Compound, Space group, Case, Functional, Remark, Result
PdNa₂S₂, Cmc2₁, -, HSE06+D3, -, ΔE_f -1.03 eV atom⁻¹
Hf2TaVN2, P4mm, -, DFT-r2SCAN, -, bulk modulus B_0 243 GPa
Mo₂O₃, R-3c, -, r2SCANh, -, computed band-gap energy 0.19 eV
AlCaBaF₇, P2/c, -, DFT-r2SCAN, -, shear elastic modulus 30 GPa; tensile modulus 80 GPa
Pb6WO6(BO3)2, Cmcm, -, DFT-HSE06, -, computed band-gap energy 3.20 eV
Ag₃SbO₄, P4₁22, -, HSEsol, -, volume 13.6 A^3/atom
UYB₈, Cmmm, -, DFT-r2SCAN, -, volume 10.1 A^3/atom
CdCa₃O₄, Cmmm, -, "AMSET without the carriers' screening of phonons (r2SCAN's bands fitted to HSE06's, with spin-orbit coupling)", -, relative contribution of polar optical phonons to electron scattering in the pure crystal at 900 K 99 %; AMSET peak σS² along the most favourable axis divided by σS² along the least favourable axis at equal n-type doping and 900 K 1.1; maximum n-type power factor along the best axis at 900 K (AMSET) 2.2 μW/(cm K²); n-type electrical conductivity from AMSET at a carrier density of 10¹⁹ cm⁻³ and T = 900 K 15 S/cm; μ_n from AMSET at 900 K and 10¹⁹ electrons/cm³ 10 cm²/Vs
Sr₂SbBr, R-3m, -, r2SCAN+rVV10, -, ΔE_f -1.70 eV atom⁻¹
Ba₂N, R-3m, -, "Meep, on r2SCAN", -, polarization extinction ratio (PER) of the wire grid at 365 nm 14.2 dB; wire-grid transmission for the passed polarisation at 365 nm 63 %
zinc-blende ZnPo, -, "temperature: 300, mass of: Zn, mass: 9.0", "Boltzmann equation in r2SCAN, with Zn's mass set to 9", -, "wave-like tunneling fraction of the lattice thermal conductivity at 300 K from the Boltzmann transport equation in r2SCAN with the mass of one element altered 1.04 %; four-phonon contribution to the total scattering rate of heat-carrying phonons at 300 K with one element's mass modified (BTE, r2SCAN) 25.8 %; mean free path above which phonons carry half of the heat at 300 K (Boltzmann transport equation, r²SCAN, altered mass for one element) 413.3 nm; lattice thermal conductivity along the a axis at 300 K from the Boltzmann transport equation in r2SCAN with the atomic mass of one element changed 15.53 W/(m·K); phonon thermal conductivity along the b axis at T = 300 K from r²SCAN Boltzmann transport calculations with the mass of one atomic species modified 15.53 W/(m·K); κ_L along c at 300 K (r2SCAN BTE, mass of one atomic species changed) 15.53 W/(m·K)"
Ta6Co7, R-3m, -, r2SCAN+rVV10, -, current spin polarization P (majority minus minority) 0.00 %; rms electron velocity at the Fermi level 1.26 10⁵ m/s; minimum plasma frequency over all directions 1.28 eV; ρλ product 26.4 10⁻¹⁶ Ω m²; ρλ along the best axis 22.8 10⁻¹⁶ Ω m²; ρ × λ (worst-case axis) 38.4 10⁻¹⁶ Ω m²
Ru₂Y₂O₇ (2 1 0), Fd-3m, -, DFT-r2SCAN, may be polar, E_surf 1.83 J/m2
stannite CdCu₂SiTe₄, I-42m, -, "an optimally tuned hybrid (PBE-based, with a spin-orbit correction)", -, computed lowest direct band gap minus fundamental band gap from the optimally tuned hybrid 0.05 eV
Ru₂Ta (1 0 1), I4/mmm, -, r2SCAN+rVV10, -, work function φ 4.52 eV
CdSe2O5, C2/c, -, DFT-r2SCAN, -, electronic part of the relative permittivity at the r²SCAN level 3.55
MgBeSe2, Pna21, carriers: electrons, "a model fitted to full electron-phonon transport (PBEsol, on bands fitted to HSE06's)", -, "peak directionally averaged thermoelectric power factor for electrons, predicted by a model fit to full matrix elements 4.8 μW/(cm K²)"
Os₃Re, Pm-3m, -, DFT-r2SCAN, -, ΔE_f 0.08 eV atom⁻¹
BaGa₂O₉P₂, C2, -, r2SCAN+U, -, bulk modulus B_0 67 GPa
CoFe₄Ge (1 1 0), P4/mmm, -, DFT-PBEsol, -, work function φ 4.83 eV
Heusler InAg₂Pr (3 3 1), -, -, DFT-r2SCAN, -, E_surf 1.08 J/m2
Ru₃Sc₃BP₂, P-62m, -, DFT-PBEsol, -, ρ(300 K) for 8 nm × 8 nm wire 20.8 μΩ-cm
Li₂GeO₃ (1 0 0), Cmc2₁, -, DFT-r2SCAN, -, ionization potential 6.48 eV
Sc₂GeTe, R-3m, -, DFT-r2SCAN, -, "current spin polarization P (majority minus minority) 0.00 %; minimum plasma frequency over all directions 2.07 eV; maximum directional plasma frequency ω_p,max 2.23 eV; ρλ product 60.0 10⁻¹⁶ Ω m²; ρλ along the best axis 57.7 10⁻¹⁶ Ω m²; ρ × λ (worst-case axis) 65.3 10⁻¹⁶ Ω m²"